DFT results

r²SCAN predicts that LaMg₂Rh₂ in P4/mbm has a D(EF) of 0.30 per eV per atom.
r2SCAN+rVV10 predicts that BaMgSnAs₂ in Cmc2₁ has a modulus of rigidity (G) of 18.8 GPa, a modulus of elasticity of 48.5 GPa, a transverse contraction ratio of 0.29, a theoretical density of 4.78 g/cc, an incompressibility K of 37.9 GPa and a universal elastic anisotropy index of 0.87.
r2SCAN+rVV10 predicts that Rb3Ag2Cl5 in Immm has an E_f of -1.64 eV/atom.
r2SCAN+U gives Sr₄CuMn₂O₉ in P1 a net spin moment of 0.06 μ_B/atom.
r2SCAN+rVV10 gives CsYbGeS3 in Cmcm a Js of 0.011 T and a P(EF) of -89 %.
r²SCAN predicts that LaMn₆Al₆ in Imm2 has a resistivity × MFP, worst axis of 41.9 ×10⁻¹⁶ Ω m².
r²SCAN gives CuGeAs2 in I-42d (remark: metallic, and in good metals electrons carry most of the heat) a bulk-to-shear modulus ratio of 3.86, a longitudinal speed of sound of 4.28 km/s, a transverse wave speed cT of 1.88 km/s, an average elastic wave velocity vm of 2.12 km/s, a θD of 228 K and a minimal lattice thermal conductivity (k_min) of 0.58 W m⁻¹ K⁻¹.
r²SCAN gives Ba₃Pd₈In in R3m a CIE 1976 lightness of 78, a CIELAB a* (+ red, − green) of 1, a colour coordinate b* of 5 and a C* of 5.
r²SCAN predicts that YSi in Pnma has a λ_dip (reflectance) of 610 nm and a reflectance at the dip of 41 %.
r²SCAN predicts that ordered K₀.₂₅Na₀.₇₅F in Cmmm has a conduction-band effective mass along c of 0.57 m_0, an electron effective mass along b of 0.57 m_0 and an electron effective mass along [100] of 0.58 m_0.
r2SCAN+U shifted to the HSE06 gap predicts that Bi₄CoFe₃O₁₂ in P1 has a long-wavelength index of refraction of 2.48, an ion-clamped dielectric constant of 6.14, a refractive index at 589 nm of 2.63, a double refraction at long wavelengths of 0.127, an optical anisotropy Δn (589 nm) of 0.173 and a direct-transition absorption onset at α = 1 × 10⁴ cm⁻¹ of 2.75 eV.
r²SCAN predicts that TiV₂Pd₈ in C2/m has a nearest-neighbour V–Pd distance of 2.66 Å and a nearest-neighbour Ti–Pd distance of 2.71 Å.